At the r2SCAN meta-GGA level, ScB12 (Fm-3m, cubic) shows a modulus of rigidity (G) of 203 GPa and a tensile modulus of 467 GPa.
According to r2SCAN meta-GGA, GaHg2LiS4 (I-42m, tetragonal) has a modulus of rigidity (G) of 18 GPa and a tensile modulus of 49 GPa.
According to r2SCAN meta-GGA, NiEr2S (Cmcm, orthorhombic) has a modulus of rigidity (G) of 47 GPa and a tensile modulus of 121 GPa.
At the r2SCAN+U level, Ni2BiBP2O10 (P21/m, monoclinic) shows a modulus of rigidity (G) of 65 GPa and a tensile modulus of 166 GPa.